formula  symmetry  case  functional  remark  result
NiSi2  -  open step along [11-2] on the (111) surface, fluorite structure, unreconstructed, terrace ending in a whole Si-Ni-Si layer, one layer high, from the vicinal (597) surface with terraces 13.3 Å wide, lowest-energy edge termination in PBEsol at midway chemical potentials, whose least coordinated atom is Si with 5 neighbours, stoichiometric, mean over the Si atoms with 7 neighbours within 2.80 Å  PBEsol  -  displacement u⊥ from the bulk lattice site (normal to the vicinal plane, positive outwards) 0.00 Å; mean bond-length relaxation (d − d_bulk)/d_bulk -0.8 %
boron substituting for carbon with added hydrogen close to the interface of SiO2 with the (0001) and (000-1) faces of 4H-SiC  -  3.8 Å deep in 4H-SiC, interface 1, Si-face (0001) 4H-SiC/SiO2  HISS  one site in one model; not checked against measurements  binding energy of H relative to a free H atom (positive if bound), charge state 0 before and after binding 2.83 eV; binding energy of H relative to a free H atom (positive if bound), charge state -1 before and after binding -0.25 eV; binding energy of H relative to the gas-phase atom (Fermi energy at the valence-band maximum of 4H-SiC, positive if favourable) 2.66 eV; BE w.r.t. free H atom (positive = bound, midgap EF in 4H-SiC) 1.84 eV
HCHO(ads) → CH2(ads) + O(ads) on Ru(0001) with 2.9 nm⁻² of preadsorbed trimethylenemethane  -  1.02 nm² cell, tmm: trimethylenemethane  optB88-vdW//rev-vdW-DF2  not checked against measurements  reaction energy for separately adsorbed reactants and products -0.85 eV
beta-Si3N4  P63/m  Mg on Si's site next to Si on N's site, charge -2, spin 1/2, on the N site with 3 Si at a mean 1.74 Å, about Cs symmetry, nucleus: Si with 4 N at 1.69 to 1.74 Å, 4.14 Å from the atom with the most spin, mean of 2 alike  HSE06  the isotropic part lacks core polarization  ²⁹Si A-tensor principal component of least magnitude -20.8 MHz; middle principal silicon-29 HFC value by magnitude -20.9 MHz; ²⁹Si A-tensor eigenvalue of greatest magnitude -26.2 MHz